| formula | space group | functional | result |
|---|---|---|---|
| L12 FePd3 | No. 221 | r2SCAN meta-GGA | Fe–Pd nearest-neighbor distance 2.73 angstrom |
| Ni3Cu2Si2 | No. 166 | r2SCAN meta-GGA | Ni–Si nearest-neighbor distance 2.23 angstrom; Ni–Cu nearest-neighbor distance 2.48 angstrom |
| CaNiSi4O10 | No. 3 | r²SCAN+U | Si–O nearest-neighbor distance 1.59 angstrom; Ni–O nearest-neighbor distance 1.94 angstrom; Ca–O nearest-neighbor distance 2.33 angstrom |
| Rh5Al | No. 65 | r2SCAN meta-GGA | Rh–Al nearest-neighbor distance 2.68 angstrom; Rh–Rh nearest-neighbor distance 2.68 angstrom |
| LiIrIn2 | Fm-3m | r2SCAN meta-GGA | Ir–In nearest-neighbor distance 2.81 angstrom; Li–In nearest-neighbor distance 2.81 angstrom |
| YRuF6 | No. 148 | r2SCAN meta-GGA | Ru–F nearest-neighbor distance 2.00 angstrom; Y–F nearest-neighbor distance 2.18 angstrom |
| MnMo2Se4S2 | Cc | r²SCAN+rVV10 | Mn–S nearest-neighbor distance 2.34 angstrom; Mo–Se nearest-neighbor distance 2.52 angstrom |
| RbAgSrI4 | No. 11 | r²SCAN+rVV10 | Ag–I nearest-neighbor distance 2.77 angstrom; Sr–I nearest-neighbor distance 3.25 angstrom; Rb–I nearest-neighbor distance 3.51 angstrom |
| (NH4)2TiF5 | No. 62 | r²SCAN+U+rVV10 | N–H nearest-neighbor distance 1.02 angstrom; H–F nearest-neighbor distance 1.83 angstrom; Ti–F nearest-neighbor distance 1.89 angstrom |
| Rb2PdSe16 | No. 117 | r²SCAN+rVV10 | Se–Se nearest-neighbor distance 2.36 angstrom; Pd–Se nearest-neighbor distance 2.44 angstrom; Rb–Pd nearest-neighbor distance 3.44 angstrom; Rb–Se nearest-neighbor distance 3.86 angstrom |
| Ta5Mn | No. 123 | r2SCAN meta-GGA | Ta–Mn nearest-neighbor distance 2.70 angstrom; Ta–Ta nearest-neighbor distance 2.83 angstrom |
| Tl5AtCl4 | No. 12 | r²SCAN+rVV10 | Tl–Cl nearest-neighbor distance 3.05 angstrom; Tl–At nearest-neighbor distance 3.48 angstrom |